Computed values

gas-phase reaction GeCl3(NEt2) → GeCl3 + NEt2 by ωB97M-V//PBE0-D3(BJ) (remark: not checked against measurements) → bond dissociation enthalpy at 298 K 293.4 kJ/mol, ΔG (298 K, 1 bar) 237 kJ/mol, ΔG (500 K, 1 bar) 197 kJ/mol, ΔG (700 K, 1 bar) 157 kJ/mol
an N dangling bond (backed by two Si) near the interface of Si3N4 on the polar faces of Al0.25Ga0.75N, 4.8 Å into the amorphous Si3N4 from interface 2, the N face, (000-1), of Al0.25Ga0.75N against Si3N4, total charge 0, reaction: N• + H2 → N-H + H by r²SCAN+rVV10 (remark: one path at one site in one model; not checked against measurements) → E_IS − E(DB⁰) − E(H2, gas) 0.30 eV, relative energy of the transition state (zero: separated neutral dangling bond and H2 gas molecule) 0.35 eV, final-state energy relative to the isolated neutral dangling bond and gas-phase H2 -0.06 eV, ΔE(∞), reactants and products each at infinite separation -0.03 eV
GaN, interstitial Al atom, in the q = +3 charge state by HSE06 (partly with r²SCAN force constants) + T-matrix (remark: not checked against measurements; the defect's scattering is probably a little low; a weak resonance can come from the cell's size) → resonant frequency of phonon–defect scattering 3.1 THz
splitting of GeF3-H at the Ge-H bond by F⁻ under aqueous conditions, associative attack at 1 molar etchant, with 3 more water molecules included explicitly by ωB97M-V/SMD//B3LYP-D4 (remark: this method missed its lab check; ωB97M-V's barriers for Ge and SiGe are far above those from measured etch rates) → gas-phase electronic term ΔE‡_gas of the Gibbs energy of activation at 25 °C 109.1 kJ/mol, continuum solvation component of the Gibbs free energy barrier at 25 °C -3.6 kJ/mol, zero-point energy contribution to the Gibbs free energy of activation at 25 °C -10.5 kJ/mol, thermal enthalpy contribution to the Gibbs free energy of activation at 25 °C -1.4 kJ/mol, activation entropy term −TΔS‡ at 25 °C 2.6 kJ/mol